Calculated properties

compound & symmetry & case & functional & remark & result \\
\hline
GaBr2I & P63/mmc & -1% biaxial strain in the (11-20) plane & GGA-PBEsol & - & volume 39.0 Å³/atom \\
Ba2ScTaO6 & No. 12 & - & GGA-PBEsol & without LO-TO splitting & highest zone-center phonon 813 cm-1 \\